Calculated properties

At the LC-ωPBE-D3(BJ)/SMD//B3LYP-D4 level, the aqueous cleavage of the Si-H bond of SiH(GeH3)2-H (a cluster model of SiGe) by NH2O⁻ (3 further explicit waters, etchant at 1 mol/L, associative path) (remark: this method missed its lab check; no saddle was found, so a constrained structure stands in for it) shows a Gibbs energy of the first transition state relative to the separated reactants (Si-O forms, 25 °C) of 28.1 kJ/mol.

At the transition-state theory on r2SCAN+rVV10 level, the etch step Cl2(g) → Cl (held as an anion, near the surface but with no covalent bond to it) + Cl (on the site's own Si and its neighbour Si), with the surface's Si-Si (the named bond) parted (the first reaction of Cl2 near the Si-Si dimer bond of (*Si)2(*SiCl)SiCl; biaxially strained by -2%) on Si(100)-(2×1), with one Cl on each dimer atom (1.14 nm² cell) (remark: this method missed its lab check on barriers; another bond may react more easily) shows a log10 of the rate of crossing the barrier in s⁻¹ (from the gas at 1 Torr, per free site, 25 °C) of -7.4, a log10 of the rate of crossing the barrier in s⁻¹ (from the gas at 1 Torr, per free site, 250 °C) of -3.2, a log10 of the rate of crossing the barrier in s⁻¹ (from the gas at 1 Torr, per free site, 600 °C) of -0.8, a log10 of the rate constant of crossing the barrier in s⁻¹ (from the adsorbed state, 25 °C) of -0.4 and a log10 of the rate constant of crossing the barrier in s⁻¹ (from the adsorbed state, 250 °C) of 4.7.

At the BEEF-vdW on rev-vdW-DF2 geometries level, an ordered monolayer of the carboxylic acid C12H24O3 (R-COOH → RCOO* + ½ H2, R = 11-hydroxyundecyl) on adsorbate-free TiN(100) (remark: not checked against measurements; a small difference, which magnifies errors) shows a reaction energy per added molecule (on going from 3.20 to 3.74 per nm², negative if favourable) of -3.2 eV and a reaction energy per added molecule (on going from 3.74 to 4.48 per nm², negative if favourable) of -3.1 eV.

According to PBEsol on rescaled r2SCAN geometries, an interstitial I atom in wolfram (space group Pm-3n) (in equilibrium with HI and H2 at 1 bar each, compound phases excluded) (remark: not checked against measurements; the small cell strains the interstitial, raising its energy) has a log10 of the solubility in I atoms per host atom (100 °C) of -157.3, a log10 of the solubility in I atoms per host atom (400 °C) of -89.6 and a log10 of the solubility in I atoms per host atom (800 °C) of -58.1.

According to optB88-vdW//rev-vdW-DF2, Al(CH2CHCH2)/NiAl(100) (Al-terminated) (remark: the same calculation in rev-vdW-DF2 missed its lab check; some starts fell apart, so it may be short-lived) has a formation energy (against Al(s), CH4(g) and H2(g)) of 1.53 eV.

At the r2SCAN-D4/SMD//B3LYP-D4 level, the aqueous oxidation of the Si-H bond of Si(OSiH3)(SiH3)2-H (a cluster model of silicon's native oxide) by H2O2 with HCl (multi-step oxidation pathway, 3 extra explicit waters, 1 mol L⁻¹ pre-associated etchant) (remark: this method missed its lab check; in ωB97M-V/SMD it lies below a neighboring minimum, so is no barrier from that side) shows a Gibbs energy of the first transition state relative to the separated reactants (Si-O forms and 2 H transfers, 25 °C) of 90.9 kJ/mol.

According to r2SCAN+rVV10, a Ge dangling bond (backed by three O) near the interface of GeO2 on Ge(001) (3.7 Å into the amorphous GeO2 from interface 2, total charge 0, reaction: Ge-H + NH3 → Ge-NH2 + H2) (remark: one path at one site in one model; the bonds that change differ from those named; more than one step, with one saddle converged; not checked against measurements) has an energy of the transition state relative to the neutral passivated site alone and NH3 in the gas of 1.07 eV.

According to CCSD(T)//ωB97X-D3(BJ), the gas-phase dissociative electron attachment e⁻ + MgCl(OtBu) → MgCl⁻ + OtBu (remark: not checked against measurements) has a thermochemical threshold energy at 0 K of 2.71 eV.

According to DFT (r2SCAN), GaAlAs2 (P-4m2) with Se on 1.56% of the As sites (3.4×10²⁰ cm⁻³) (ordered alloy, periodic array of neutral dopants, at the undoped r2SCAN lattice) (remark: the same calculation in HSE06 missed its lab check) has a change from spin-orbit coupling in the optical effective mass (undoped host with as many electrons in rigid bands) of 0.0 %.

At the hybrid DFT (HSE06) level, an N vacancy close to the Si3N4/GaN interface for the two polar orientations of GaN (interface 2, GaN (000-1) (N face)/amorphous Si3N4, d = 1.4 Å into the Si3N4) (remark: one site in one model; this method missed its lab check) shows a transition level above valence band of GaN (+1/-1) of 2.75 eV.

According to PBEsol ΔSCF on r2SCAN+rVV10 geometries, a Si atom (in C3H9O5Si; bonded to 3 O, and to O of the surface) of the adsorbed product of the step O-SiMe(OMe)2* + O3 → O-Si(OMe)2(OOOMe)* (earlier: SiMe(OMe)3 binds at O-H and loses OMe as MeOH) on (101) face of alpha-cristobalite SiO2 carrying 4.9 hydroxyls per square nanometre as single silanols (surface coverage 0.61 nm⁻²) (remark: its lab check passed, but had no case like this; the product may have lower forms) has a core-level Si 2p3/2 binding energy (from the vacuum level of the adsorbate-free surface, calibrated to one measured line) of 108.35 eV and a core-level Si 2p3/2 binding-energy shift (relative to the substrate's own line) of -0.05 eV.

At the optB88-vdW//rev-vdW-DF2 level, the reaction Ni(tmeda)Cl2* → NiCl2* + tmeda* on Ni/Si-terminated NiSi(111) precovered with 5.2 CH3 per nm² (1.54 nm² cell, tmeda: tetramethylethylenediamine) (remark: the same calculation in rev-vdW-DF2 missed its lab check on clean surfaces' barriers; the clean surface's value is doubtful; DFT didn't follow the whole path; it binds differently on the clean surface) shows an energy of the transition state less that on the clean surface, both relative to the gas of 2.11 eV.